Computed values

- Hf2Mn3Ga [R-3m], neutral Ga-on-Hf antisite, 24-atom cell: HSEsol DOS within ~0.4 eV of EF 0.537 states/eV per atom
- VPt3 [Pm-3m], Sn substituting for Pt, 1 in 24: r²SCAN DOS within ~0.4 eV of EF 0.786 states/eV per atom, spin polarisation near the Fermi level 67.34 %, total magnetic moment per cell 13.27 μ_B, largest single-site spin moment (m_max) 1.881 μ_B
- cubic Co₈MnAl₃Ga₄ [Pm3̄m]: HSE total magnetic moment per atom 0.6 Bohr magnetons per atom
- K3F2Br [Immm], (100) surface, 8.5 Å film: r²SCAN+SOC ionisation energy 5.3 eV
- ScZrPtPd, (110) surface slab, approximately 9 Å thick, with Cu on the outermost Pd sites: HSE calculated band gap 0.0 eV
- tetragonal Rh₄CoGa₅(110) [P4/mmm], d_slab = 8.4 Å: GGA-PBEsol workfunction 5.0 eV
- scheelite-type YVO4 [I41/a], (101) surface, 9.1 Å film: r²SCAN surface energy per unit area 1.1 J/m²
- monoclinic dimagnesium tricarbide [C2/m], germanium replacing carbon (5-fold site), 1-in-24 replacement: GGA-PBEsol energy of substitution 2.1 eV
- trigonal ScRu₃Sn₂ [P3̄m1]: BEEF-vdW (remark: doubtful: it includes the strain energy of another functional's geometry) ΔHf -0.4 eV per atom
- tetragonal Ni₄Zn₃Ge(100) [I4/mmm], d_slab = 7.7 Å: MACE-MPA-0 (machine-learned potential) surface energy per unit area 1.3 J/m²
- monoclinic Ca₂Pt₂In(100) [C2/c], d_slab = 14.5 Å: r²SCAN+SOC DOS within ~0.2 eV of EF 0.465 states/eV per atom
- orthorhombic ordered Si₀.₅Ge₀.₂₅Sn₀.₂₅ [I2₁2₁2₁], neutral germanium vacancy defect, supercell of 32 atoms: GGA-PBEsol mean outward NN displacement Δr around the defect -0.415 Å, maximum host-atom displacement 1.088 Å